DFT results

* In₂Ga₅P₆As (P1), neutral vacancy on the gallium sublattice (site 1 of 5), 42-atom supercell: r2SCAN+rVV10 (remark: doubtful) net spin moment of the cell 0.467 μB, largest spin moment on one atom 0.147 μB